DFT results

formula & system & functional & remark & core-level Ag 3d5/2 binding energy (from the Fermi level, calibrated to one measured line) [eV] & core-level Ag 3d5/2 binding-energy shift (relative to the substrate's own line) [eV] \\
\hline
bare (111)-oriented silver surface & surface Ag atom (bonded to H and 9 Ag; 0.1 Å above the adsorbate-free surface's top heavy atom; one of 3 alike) beside the adsorbed product of the step H2O → OH* + H* (H2O dissociates at a bond to H), coverage = 0.87/nm2 & RPBE ΔSCF on r²SCAN+rVV10 geometries & the product may have lower forms & 368.26 & -0.05 \\